Simulation summary

PBE+D3(BJ) predicts that rhombohedral SbI3 (space group R-3, No. 148) ((0001) plane strained biaxially by -0.5%) has an energy relative to the unstrained cell of 0.205 meV/atom and a mean in-plane stress, positive in tension of -0.161 GPa.

PET-OMat-S (machine-learned potential) gives 2H-ScCuO2 ((0001) plane strained biaxially by -0.8%) an energy relative to the unstrained cell of 1.143 meV/atom and a mean in-plane stress, positive in tension of -1.795 GPa.

GGA-PBEsol gives the Mg-Pt-Ag compound Mg2PtAg (space group P4/mmm, No. 123) (applied [100]–[001] shear of +3.6%) (remark: doubtful) an energy relative to the unstrained cell of 4.873 meV/atom.

PET-OMat-S (machine-learned potential) gives Sb8Se3Te (space group P3m1, No. 156) (under biaxial strain of -3.6% in the (0001) plane, other dimensions fixed) an energy relative to the unstrained cell of 26.66 meV/atom and a mean in-plane stress, positive in tension of -4.287 GPa.

SevenNet-0 (machine-learned potential) predicts that Hf5TaN6 (space group Amm2) (-0.8% biaxial strain in the (001) plane) has an energy relative to the unstrained cell of 2.125 meV/atom and a mean in-plane stress, positive in tension of -3.685 GPa.

MACE-MPA-0 (machine-learned potential) gives the platinum palladium nickel silicide PtPdNi2Si4 (space group Pm, No. 6) ((001) plane strained biaxially by +2%) an energy relative to the unstrained cell of 7.035 meV/atom and a mean in-plane stress, positive in tension of 3.983 GPa.

PET-OMat-S (machine-learned potential) predicts that MoSiC2 (space group P6_3mc, No. 186) (uniaxial strain ∥ [0001]: +1%) has an energy relative to the unstrained cell of 1.108 meV/atom and a uniaxial stress, positive in tension of 3.159 GPa.

PET-OMAD-S (machine-learned potential) gives Au3CuSn4 (space group C2/m) (-3% biaxial strain in the (001) plane) an energy relative to the unstrained cell of 12.83 meV/atom and a mean in-plane stress, positive in tension of -3.197 GPa.

MACE-MPA-0 (machine-learned potential) gives the lead iron niobium oxide Pb2FeNbO6 (space group P4/mmm, No. 123) ((001) plane strained biaxially by -1.6%) an energy relative to the unstrained cell of 6.589 meV/atom and a mean in-plane stress, positive in tension of -5.093 GPa.

LDA gives Al2SeS (space group Pmn2_1, No. 31) (uniaxial strain ∥ [100]: -1.6%) (remark: doubtful: it relaxed to a cell whose proportions differ from the given one's by over 8%) an energy relative to the unstrained cell of 1.728 meV/atom and a uniaxial stress, positive in tension of -1.502 GPa.

PET-MAD-S 1.6 (machine-learned potential) predicts that rock-salt AgF (space group Fm-3m, No. 225) ((001) plane strained biaxially by +0.75%) has an energy relative to the unstrained cell of 0.423 meV/atom and a mean in-plane stress, positive in tension of 0.533 GPa.

Tersoff (force field) gives Ge3Si7 (space group R3m, No. 160) ((0001) plane strained biaxially by +1.5%) an energy relative to the unstrained cell of 5.879 meV/atom and a mean in-plane stress, positive in tension of 2.962 GPa.